Calculated properties

orthorhombic ZnSiO₃ (Imm2), +2% (010) biaxial strain, out-of-plane dimension fixed
functional: PBEsol+D3
me*: 0.30 mₑ

monoclinic YLuTa₂O₈ (C2), [010] axis strained uniaxially by +3%
functional: r²SCAN
cell parameter a: 6.932 Å
unit cell dimension b: 11.24 Å
lattice parameter c: 5.019 Å
density ρ: 8.463 g/cm^3
⟨dNN⟩: 1.960 Å
minimum first-shell distance around Ta: 1.868 Å

B2 NiAl (Pm-3m)
functional: PBEsol
remark: without LO-TO splitting
highest-frequency Γ mode without LO–TO splitting: 303 cm-1

Re₂VS₄Se₂, nanosheet, both in-plane lattice constants changed by +4%
functional: PET-OMAD-S (machine-learned potential)
energy relative to the unstrained structure: 30.82 meV atom⁻¹
average in-plane stress σ2D (+ tensile, − compressive): 4.032 N/m

orthorhombic BaCrB₃O₇ (Cmme)
functional: r²SCAN
max. atomic spin moment ms: 2.890 Bohr magnetons

tetragonal InAgO (P4/mmm)
functional: rev-vdW-DF2
mean density of states in a window of roughly ±0.2 eV centred on EF: 0.179 states/eV per atom
Fermi-surface average of vF: 6.440 10⁵ m/s
elastic stiffness coefficient c11: 82.80 GPa
elastic stiffness coefficient c12: 68.81 GPa
elastic stiffness coefficient c13: 48.46 GPa
elastic stiffness coefficient c33: 187.0 GPa

pyrite-type MgO₂
functional: PET-OMat-S (machine-learned potential)
mean atomic volume: 9.8 Å³/atom

tetragonal Hf₂ZrTiO₈ (P-42m)
functional: MACE-MPA-0 (machine-learned potential)
mean atomic volume: 11.0 Å³/atom

hexagonal SbB₂As₃ (P-6m2)
functional: r2SCAN+rVV10
mean density of states in a window of roughly ±0.4 eV centred on EF: 0.157 states/eV per atom

CdI2-type HfSe₂
functional: HSE06@PBE
calculated E_gap: 1.03 eV
observed: band gap 1.1 eV

monoclinic Sb₂O₅ (P2₁/c)
functional: r²SCAN
remark: doubtful
hole eff. mass (directional harmonic avg.): 1.234 mₑ

Fe2PtNi (P2/m), -1.5% biaxial strain in the (001) plane
functional: PBE
cell parameter a: 4.399 Å
unit cell dimension b: 2.623 Å
lattice parameter c: 4.555 Å
density ρ: 12.14 g/cm^3
⟨dNN⟩: 2.561 Å
minimum first-shell distance around Fe: 2.561 Å

orthorhombic TiIrO₄ (Cmmm), [001] axis strained uniaxially by +1%
functional: MACE-MPA-0 (machine-learned potential)
energy relative to the unstrained structure: 0.751 meV atom⁻¹
stress along the uniaxial loading direction (positive for tension): 2.263 GPa

rhombohedral GeSi₂N₄ (R3m), ε_biax = +2.4% in the (11-20) plane
functional: GFN1-xTB (tight binding)
energy relative to the unstrained structure: 15.71 meV atom⁻¹
mean in-plane stress (negative in compression): 10.66 GPa

Sn2Ge3S5 (C2/m)
functional: vdW-DF
formation energy per atom: -0.54 eV/atom

Zr₂Sn₂SSe₇, nanosheet
functional: r2SCAN+rVV10
E_vac − EF: 6.04 eV

In3PAs2 (C2), C2 order with 56% unlike pairs
functional: WC
remark: doubtful: it includes the strain energy of another functional's geometry
formation energy per atom: -0.20 eV/atom

tetragonal In₂MnF₄ (I4/mmm)
functional: LDA+U
magnetic moment per atom: 0.71 μB per atom

InGaAlP3 (Imm2), +1% biaxial strain in the (001) plane
functional: PBE
energy relative to the unstrained structure: 1.499 meV atom⁻¹
mean in-plane stress (negative in compression): 1.090 GPa

rhombohedral KO₃Br (R3m), [1-100] axis strained uniaxially by +0.8%
functional: PBE
remark: without LO-TO splitting
highest-frequency Γ mode without LO–TO splitting: 759 cm-1

orthorhombic Ta₂O₅ (Pmm2)
functional: optB88-vdW
me*: 0.57 mₑ

NbS2, sheet
functional: PBEsol
E_vac − EF: 6.09 eV

orthorhombic ordered Zr₀.₂₅Ti₀.₇₅Si (Pmc2₁), ordering with Pmc21 symmetry, 40% of pairs unlike
functional: PBEsol
mean density of states in a window of roughly ±0.4 eV centred on EF: 0.389 states/eV per atom
configurational energy (P21/m ordering taken as zero): -2.349 meV atom⁻¹

hexagonal BeLa₂Sb₂S (P-6m2)
functional: r²SCAN
hole eff. mass (directional harmonic avg.): 0.526 mₑ

Mg2SiMoO7 (Cm)
functional: PBEsol
density ρ: 3.586 g/cm^3
⟨dNN⟩: 1.760 Å
cell parameter a: 6.327 Å
unit cell dimension b: 8.599 Å
lattice parameter c: 4.943 Å
∠(a, c) of the conventional cell: 101.5 deg

cubic Tl₂MgZnH₆ (Fm-3m)
functional: mBJ
hole eff. mass (directional harmonic avg.): 0.519 mₑ

tetragonal HfTi₆N₇ (I4/mmm)
functional: r²SCAN
mean atomic volume: 9.9 Å³/atom

rhombohedral ordered AlP₀.₅As₀.₅ (R3m), ε_biax = +2.4% in the (0001) plane
functional: WC
mean atomic volume: 22.4 Å³/atom

AuInO3 (C2/c), -3% biaxial strain in the (010) plane
functional: PBEsol
me*: 0.98 mₑ

BaSrCdO3 (Imm2)
functional: CHGNet 0.3.0 (machine-learned potential)
remark: without LO-TO splitting
highest-frequency Γ mode without LO–TO splitting: 480 cm-1

trigonal MgGe₂Br₆ (P-3m1)
functional: rVV10
me*: 0.35 mₑ

orthorhombic Cd₃SeTe₂ (Imm2), ε_biax = +2.25% in the (001) plane
functional: PBEsol+D3(BJ)
me*: 0.05 mₑ